First-principles data

Calculations on C18H12N2O4Zn (No. 2) with r²SCAN+rVV10 shifted to the HSE06 gap yield a refractive index at 589 nm for light polarized at 15° to a of 1.64, a refractive index (589 nm, 51° from c) of 1.79 and a RI at 589 nm (vibration direction 47° from b) of 1.89.
With r²SCAN, we obtain for Ni2AlSi (P21) a V/N of 11.5 Å^3/atom.